Calculated properties

Hf₄TiZn (P4/mmm)
functional: r²SCAN
resistivity–mean free path product along the worst axis: 24.5 ×10⁻¹⁶ Ω m²

LiEuP₃O₉ (P1̄)
functional: r²SCAN
E above hull: 21 meV per atom
cohesive energy (E_coh): 5.43 eV per atom
theoretical density: 3.76 g cm⁻³